Cu3MoO4 (space group P-1, triclinic) was studied in r2SCAN+U, where its formation enthalpy equals -1.13 eV atom⁻¹.
Within r2SCAN+rVV10, NaLi3TiO4 (space group I4_1/a, tetragonal) is found to have an EST (electron) of 0.99 eV, an electron polaron level depth (E_CBM − ε_pol) of 2.35 eV and an E_CBM − E_level for an electron self-trapped on titanium of 2.35 eV.
ordered Mg0.25Cd0.5Zn0.25GeN2 (space group P-4, tetragonal) was studied in HSE06+D3, where its bandgap calculated with spin–orbit coupling (SOC) equals 2.91 eV, its crystal density equals 6.22 g/cc and its energy relative to competing phases equals 46 meV per atom.
Within r2SCAN+rVV10, K2CuGaAs2 (space group P4_2/m, tetragonal) is found to have a formation enthalpy of -0.45 eV atom⁻¹.